First-principles data

monoclinic V2TaMoC4 (010) surface [C2/m], 6.0 Å thin film
functional: DFT-PBEsol
surface energy: 3.24 J/m2

monoclinic GeO2 (001) surface [C2/m], 19.2 Å thin film
functional: DFT-PBE
surface energy: 0.33 J/m2

tetragonal Li2ClF (110) surface [P4/mmm], 4.8 Å thin film
functional: SevenNet-l3i5 (machine-learned potential)
remark: doubtful: the cells may differ in a second way, such as a distortion that only some of them made, so their differences needn't come from the stated change
surface energy: -0.08 J/m2

costibite (CoSbS), (100) face, 7.2 Å thin film
functional: PET-OMat-S (machine-learned potential)
surface energy: 0.95 J/m2